First-principles data

SiO2 on the {0001} faces of 4H-SiC, Si atom (bonded to 3 O at 1.61 to 1.64 Å and 1 C at 1.87 Å; 3.8 Å from the defect's centre; 1.2 Å into the amorphous SiO2 from the interface at the C face (000-1) of 4H-SiC) at interstitial H (charge +1; at the interface at the C face (000-1) of 4H-SiC) in a stack by DFT-HSE06 (remark: one small model of the interface) → intrinsic-atomic-orbital (IAO) charge of Si (ground state) 1.68 e
Si0.5Ge0.5(100)-(2×1), with one H on each dimer atom, after replacing 6.5 H per nm² by F, 1.23 nm² cell by r2SCAN+rVV10 (remark: a rebuilt layer, which a real surface needn't reach; one random arrangement of the alloy) → mean Bader charge before the modification (lifted surface Si bonded to 3 F of the added atoms) 0.96 e, mean Bader charge after the modification (lifted surface Si bonded to 3 F of the added atoms) 2.65 e